{"compound": "single Ar atom on free-standing monolayer 1H-MoS2 with two S vacancies, one per face, as close together as possible", "system": "at the equilibrium physisorption geometry", "method": "HSE06-D3(BJ) on r2SCAN+rVV10 geometries", "calculated Γ-point band gap (79-atom sheet supercell) [eV]": 1.69}
{"compound": "single Ar atom on free-standing monolayer 1H-MoSe2 with O substituting one Se in the top layer", "system": "in its physisorption well on the way out below", "method": "HSE06-D3(BJ) on r2SCAN+rVV10 geometries", "calculated Γ-point band gap (81-atom sheet supercell) [eV]": 1.89}
{"compound": "one Br atom on free-standing monolayer 1H-MoS2 with O in place of one S of the upper face", "system": "where it lands from above", "method": "r2SCAN+rVV10", "calculated Γ-point band gap (81-atom sheet supercell) [eV]": 0.52}
{"compound": "isolated H atom on free-standing pristine single-layer 1H-WS2", "system": "permeation TS", "method": "r2SCAN+rVV10", "remark": "bonds of the sheet break open", "calculated Γ-point band gap (81-atom sheet supercell) [eV]": 0.57}
{"compound": "one B atom on free-standing monolayer h-BN with a 21.8° tilt boundary of pentagons and heptagons, with B-B bonds", "system": "at the permeation transition state, relaxed defect with two inequivalent sides, one labeled upper", "method": "HSE06-D3(BJ) on r2SCAN+rVV10 geometries", "remark": "bonds of the sheet break open; the gap may be that of the cell's other boundary; the top is no saddle, but the path's highest minimum; changing places with one of the sheet's atoms may be far easier", "calculated Γ-point band gap (96-atom sheet supercell) [eV]": 2.41}
{"compound": "isolated P atom on free-standing pristine single-layer 1H-WS2", "system": "permeation TS", "method": "r2SCAN+rVV10", "remark": "the spin state depends on the k-mesh", "calculated Γ-point band gap (81-atom sheet supercell) [eV]": 0.11}